Calculated properties

At the binary-encounter-Bethe (BEB) theory on Hartree-Fock orbitals with an ωB97M-V threshold level, gaseous PH2(NEt2) (name: (diethylamino)phosphine) (remark: not checked against measurements) shows a total electron-impact ionization cross section at 70 eV of 17.1 Å², a total electron-impact ionization cross section at 100 eV of 16.5 Å², a total electron-impact ionization cross section at 200 eV of 12.9 Å², a total electron-impact ionization cross section at 500 eV of 7.51 Å² and a total electron-impact ionization cross section at 1000 eV of 4.53 Å².
At the scalar-relativistic r2SCAN level, the isolated neutral Li–K diatomic system (best candidate found for the electronic ground state) shows an energy of the next electron configuration found above the lowest (2.4 Å apart) of 0.69 eV, an energy of the next electron configuration found above the lowest (2.6 Å apart) of 0.80 eV and an energy of the next electron configuration found above the lowest (2.8 Å apart) of 0.82 eV.
According to RPBE ΔSCF on r2SCAN+rVV10 geometries, a C atom (bonded to H, C and N; 3.0 Å above the adsorbate-free surface's top heavy atom) of intact adsorbed imidazole on clean (100) surface of TiN (adsorbed at an areal density of 0.86/nm²) (remark: its lab check passed, but had no case like this; the hole is probably overscreened in this small cell) has a core-level C 1s binding energy (from the Fermi level, calibrated to one measured line) of 286.23 eV.
At the optB88-vdW//rev-vdW-DF2 level, CH3O adsorbed on Ni/Si-terminated NiSi(111) (remark: the same calculation in rev-vdW-DF2 missed its lab check) shows a formation energy (against CH4(g), H2O(g) and H2(g)) of -0.48 eV.
According to r²SCAN, the 60 Zn atoms in In-Zn-O in the amorphous phase (In:Zn at. ratio 1:5) (sample 2, generated by quenching, no defect introduced) (remark: not checked against measurements; a learned potential made the glass) has a mean initial-state Zn 1s binding-energy shift (of the 47 bonded to 4 O, relative to the mean of all) of 0.04 eV and a mean initial-state Zn 1s binding-energy shift (of the 12 bonded to 5 O, relative to the mean of all) of -0.23 eV.
According to r2SCAN+rVV10, an F atom (bonded to Si, and to Al of the surface; F-Si 1.73 Å, F-surface Al 1.98 Å) of intact adsorbed SiF4 on amorphous Al2O3 with 7.2 F per nm² (coverage 0.90 per nm²) (remark: one small patch, and a learned potential made the glass; the surface is metastable, as it has a lower form; at best metastable, as a reacted form is lower; a bond of the surface opens) has a height above the adsorbate-free surface's top heavy atom of -1.5 Å.
At the ωB97M-V//ωB97X-D3(BJ) level, the gas-phase dissociative ionization e⁻ + B(vinyl) → B⁺ + C2H3 + 2 e⁻ (remark: not checked against measurements) shows a thermochemical threshold energy at 0 K of 12.59 eV.
At the r2SCAN+rVV10 level, one Ar atom in hydrogenated amorphous silicon carbonitride (SiCN:H) with 39% H (modelled as Si36N22C28H54) (at one cell's bottleneck, centred 2.05 Å from the nearest atom of the undisturbed glass, closest contact Ar to H 2.21 Å, at the transition state) (remark: the glass is a bond-switching model) shows a Bader charge of Ar of -0.02 e, a largest displacement of an atom of the glass of 0.54 Å and a strain energy of the glass of 0.19 eV.